When the (10-17) surface of Hf2Zr5B4N4 in R-3m is calculated with DFT-r2SCAN, the γ_surf is 2.13 J/m^2.

We ran DFT-r2SCAN on the (51-1) Ga2Nd2O7Sr surface in No. 9 and found that its γ_surf is 1.35 J/m^2.

When the (010) BC15Ga15NV48 surface in No. 1 is calculated with DFT-r2SCAN, the γ_surf is 2.50 J/m^2.

We ran DFT-r2SCAN on the (100) surface of Ba2Al2S5 in C2/c and found that its γ_surf is 0.39 J/m^2.

We ran DFT-r2SCAN on the (100) AlInSe3 surface in No. 9 (remark: may be polar) and found that its γ_surf is 0.42 J/m^2.

When the (110) α-O8V2Zn3 surface is calculated with DFT-r2SCAN, the γ_surf is 0.78 J/m^2.

We ran DFT-r2SCAN on the (051) surface of HfTa2Fe2CuInSb2 in Imm2 (no spin) (remark: may be polar) and found that its γ_surf is 2.02 J/m^2.

We ran r²SCAN+rVV10 on the (22-1) Cd2Te3Zn surface in No. 9 and found that its γ_surf is 0.49 J/m^2.

When the (0001) Na4O12Si3Sn2 surface in No. 167 is calculated with DFT-r2SCAN (remark: perhaps lowered by a distortion), the γ_surf is 1.53 J/m^2.

When the (010) Be3SSe2 surface in No. 44 is calculated with r²SCAN+rVV10, the γ_surf is 0.70 J/m^2.

We ran DFT-PBEsol on the (11-23) BeCo3U2 surface in No. 194 (NSP calculation) and found that its γ_surf is 2.69 J/m^2.

When the (110) Al2MgO4 surface in No. 141 is calculated with DFT-r2SCAN (remark: may be polar), the γ_surf is 1.64 J/m^2. Experiment gives Al2MgO4 (spinel, Fd-3m) a mean surface energy of 1.8 J/m² (surface enthalpy, average over faces, derived indirectly, oxide melt solution calorimetry).

We ran r²SCAN+rVV10 on the (11-20) Ge24KMoSn6Te32 surface in No. 160 and found that its γ_surf is 0.45 J/m^2.

When the (201) FeSbTi surface in No. 131 is calculated with DFT-r2SCAN, the γ_surf is 1.37 J/m^2.

We ran DFT-r2SCAN on the (110) AlLi2Ni surface in No. 216 (NSP calculation) and found that its γ_surf is 1.10 J/m^2.

We ran DFT-r2SCAN on the (111) Al4MnNi3 surface in No. 123 and found that its γ_surf is 1.89 J/m^2.

When the (0001) AgO12Pb4V3 surface in No. 147 is calculated with DFT-r2SCAN, the γ_surf is 0.35 J/m^2.

When the (001) N5Pa4Te3 surface in No. 139 is calculated with DFT-r2SCAN, the γ_surf is 0.07 J/m^2.

We ran DFT-r2SCAN on the (110) surface of AuHf30C15PBr29 in Cm and found that its γ_surf is 0.92 J/m^2.

When the (331) Cu4PdY surface in No. 216 is calculated with DFT-r2SCAN, the γ_surf is 1.65 J/m^2.

When the (001) surface of KLa2Au4 in I4/mmm is calculated with DFT-PBEsol, the γ_surf is 0.35 J/m^2.

When the (001) surface of HgZn2BeTe4 in P-42m is calculated with r²SCAN+rVV10, the γ_surf is 0.51 J/m^2.

We ran DFT-r2SCAN on the (310) ordered Mg0.75Zn1.25PtO4 surface in No. 35 (remark: may be polar) and found that its γ_surf is 1.69 J/m^2.

When the (301) Si2TcTi2 surface in No. 127 is calculated with DFT-r2SCAN, the γ_surf is 2.22 J/m^2.